Si in place of Ga at the interface of NiAl(001) on GaAs(001) (0.78×10¹⁴ per cm²) was studied in r2SCAN (remark: an idealized interface; this method failed its lab check on Si and Ge), where its n-SBH shift relative to the undoped interface equals -0.22 eV.
Within r2SCAN, B substituting for Si at the TiC(111)/4H-SiC(000-1) interface (3.05×10¹⁴ cm⁻²) (remark: a lone dopant may differ; an idealized interface; this method failed its lab check on Si and Ge) is found to have an n-SBH shift relative to the undoped interface of 0.65 eV.
As_Ge substitutional impurity at the NiGe(212)∥Ge(001) interface (1.55×10¹⁴ cm⁻²) was studied in r2SCAN (remark: the Fermi level reaches a band edge; an idealized interface; this method failed its lab check), where its n-SBH shift relative to the undoped interface equals -0.10 eV.
Within r2SCAN, phosphorus replacing silicon at the interface between NiSi(001) and Si(001) (0.56×10¹⁴ cm⁻²) (remark: an idealized interface; this method failed its lab check) is found to have an n-SBH shift relative to the undoped interface of -0.07 eV.
Ga substituting for Ge or Si at the CoSi2(001)/Si0.5Ge0.5(001) interface (1.62×10¹⁴ cm⁻²) was studied in HSE06 (remark: another sort of site lies lower; an idealized interface; the same calculation in r2SCAN failed its lab check), where its n-SBH shift relative to the undoped interface equals 0.16 eV.
W substituting for Ti at the Ti5Si3(0001)/Si(111) interface (0.49×10¹⁴ cm⁻²) was studied in r2SCAN (remark: an idealized interface; this method failed its lab check), where its n-SBH shift relative to the undoped interface equals -0.01 eV.
C in place of Si at the interface of NiSi(212) on Si(001) (0.56×10¹⁴ per cm²) was studied in r2SCAN (remark: another sort of site lies lower; an idealized interface; this method failed its lab check), where its n-SBH shift relative to the undoped interface equals -0.01 eV.
Pt(311)/GaN(10-10) interface with Te on the N site (2.02×10¹⁴ cm⁻²) was studied in r2SCAN (remark: a lone dopant may differ; an idealized interface; this method failed its lab check on Si and Ge), where its n-SBH shift relative to the undoped interface equals -0.28 eV.
Within HSE06, W in place of Ni at the interface of NiGe(101) on Ge(111) (1.79×10¹⁴ per cm²) (remark: a coarse k-mesh; an idealized interface; the same calculation in r2SCAN failed its lab check) is found to have an n-SBH shift relative to the undoped interface of 0.13 eV.
Within r2SCAN, Sc substituting for Ni at the NiGe(101)/Ge(111) interface (1.79×10¹⁴ cm⁻²) (remark: another sort of site lies lower; a nearly equal site gives another shift; the Fermi level reaches a band edge; a lone dopant may differ; an idealized interface; this method failed its lab check) is found to have an n-SBH shift relative to the undoped interface of 0.09 eV.
P in place of Si at the interface of TiN(001) on Si(001) (1.35×10¹⁴ per cm²) was studied in HSE06 (remark: a coarse k-mesh; an idealized interface; the same calculation in r2SCAN failed its lab check), where its n-SBH shift relative to the undoped interface equals -0.33 eV.
Within HSE06, CoSi2(001)/Si(001) interface containing a half-occupied Co plane, with Y substituted for Co (1.69×10¹⁴ cm⁻²) (remark: another sort of site lies lower; a lone dopant may differ; an idealized interface; the same calculation in r2SCAN failed its lab check) is found to have an n-SBH shift relative to the undoped interface of -0.64 eV.
Te_Si substitutional impurity at the MoSi2(110)∥Si(001) interface (1.12×10¹⁴ cm⁻²) was studied in HSE06 (remark: an idealized interface; the same calculation in r2SCAN failed its lab check), where its n-SBH shift relative to the undoped interface equals -0.47 eV.
Within HSE06, Sb_Si substitutional impurity at the NiSi(212)∥Si(001) interface (1.69×10¹⁴ cm⁻²) (remark: a lone dopant may differ; an idealized interface; the same calculation in r2SCAN failed its lab check) is found to have an n-SBH shift relative to the undoped interface of -0.21 eV.
Within HSE06, Ge_Si at the B-type CoSi2/Si(111) interface (1.95×10¹⁴ cm⁻²) (remark: an idealized interface; the same calculation in r2SCAN failed its lab check) is found to have an n-SBH shift relative to the undoped interface of -0.02 eV.
Al_Si substitutional impurity at the Ti5Si3(10-11)∥Si(001) interface (1.69×10¹⁴ cm⁻²) was studied in r2SCAN (remark: another sort of site lies lower; a nearly equal site gives another shift; an idealized interface; this method failed its lab check), where its n-SBH shift relative to the undoped interface equals 0.39 eV.
Within r2SCAN, CoSi2/Si(001) contact with the sevenfold interface structure and N dopant atoms on interfacial Si sites (1.69×10¹⁴ cm⁻²) (remark: another sort of site lies lower; a lone dopant may differ; an idealized interface; this method failed its lab check) is found to have an n-SBH shift relative to the undoped interface of -0.01 eV.
Within r2SCAN, gallium replacing silicon at the interface between NiSi(001) and Si(001) (1.12×10¹⁴ cm⁻²) (remark: an idealized interface; this method failed its lab check) is found to have an n-SBH shift relative to the undoped interface of -0.05 eV.
Within HSE06, Zr substituting for Ni at the NiGe(010)/Ge(001) interface (1.55×10¹⁴ cm⁻²) (remark: another sort of site lies lower; a coarse k-mesh; a lone dopant may differ; an idealized interface; the same calculation in r2SCAN failed its lab check) is found to have an n-SBH shift relative to the undoped interface of 0.03 eV.
ScSi(010)/Si(001) interface with interstitial F (0.42×10¹⁴ cm⁻²) was studied in r2SCAN (remark: the Fermi level reaches a band edge; an idealized interface; this method failed its lab check), where its n-SBH shift relative to the undoped interface equals 0.01 eV.
Al_Si substitutional impurity at the MoSi2(110)∥Si(111) interface (1.95×10¹⁴ cm⁻²) was studied in r2SCAN (remark: an idealized interface; this method failed its lab check), where its n-SBH shift relative to the undoped interface equals 0.16 eV.
Within HSE06, Se_Ge substitutional impurity at the TiGe2(010)∥Ge(001) interface (1.24×10¹⁴ cm⁻²) (remark: an idealized interface; the same calculation in r2SCAN failed its lab check) is found to have an n-SBH shift relative to the undoped interface of 0.02 eV.
C impurity on the As site at the Ag(110)/GaAs(110) interface (2.2×10¹⁴ cm⁻²) was studied in HSE06 (remark: a lone dopant may differ; an idealized interface; the same calculation in r2SCAN failed its lab check on Si and Ge), where its n-SBH shift relative to the undoped interface equals 0.24 eV.
hydrogen in an interstitial site at the sevenfold interface of a CoSi2(001) film on Si(001) (1.69×10¹⁴ cm⁻²) was studied in HSE06 (remark: an idealized interface; the same calculation in r2SCAN failed its lab check), where its n-SBH shift relative to the undoped interface equals -0.01 eV.
Within r2SCAN, Co substituting for Mo at the MoSi2(110)/Si(111) interface (1.95×10¹⁴ cm⁻²) (remark: an idealized interface; this method failed its lab check) is found to have an n-SBH shift relative to the undoped interface of -0.24 eV.
aluminum replacing silicon at the interface between TiN(111) and Si(111) (1.95×10¹⁴ cm⁻²) was studied in r2SCAN (remark: a lone dopant may differ; an idealized interface; this method failed its lab check), where its n-SBH shift relative to the undoped interface equals 0.11 eV.
Al substituting for Si at the interface between Ti3SiC2(0001) and 4H-SiC(0001) (0.76×10¹⁴ cm⁻²) was studied in r2SCAN (remark: an idealized interface; this method failed its lab check on Si and Ge), where its n-SBH shift relative to the undoped interface equals 0.32 eV.
Within r2SCAN, Ga in place of Si at the interface of C49-TiSi2(010) on Si(001) (1.69×10¹⁴ per cm²) (remark: a nearly equal site gives another shift; an idealized interface; this method failed its lab check) is found to have an n-SBH shift relative to the undoped interface of 0.17 eV.
Se in place of Si at the interface of WSi2(110) on Si(001) (0.56×10¹⁴ per cm²) was studied in r2SCAN (remark: an idealized interface; this method failed its lab check), where its n-SBH shift relative to the undoped interface equals -0.04 eV.
Within r2SCAN, O as an interstitial at the interface of TiSi(001) on Si(111) (1.95×10¹⁴ per cm²) (remark: an idealized interface; this method failed its lab check) is found to have an n-SBH shift relative to the undoped interface of -0.06 eV.
B_Si substitutional impurity at the Er3Si5(0001)∥Si(111) interface (1.3×10¹⁴ cm⁻²) was studied in r2SCAN (remark: another sort of site lies lower; an idealized interface; this method failed its lab check), where its n-SBH shift relative to the undoped interface equals 0.53 eV.
Within HSE06, In_Si substitutional impurity at the Y3Si5(0001)∥Si(111) interface (1.3×10¹⁴ cm⁻²) (remark: a nearly equal site gives another shift; an idealized interface; the same calculation in r2SCAN failed its lab check) is found to have an n-SBH shift relative to the undoped interface of 0.25 eV.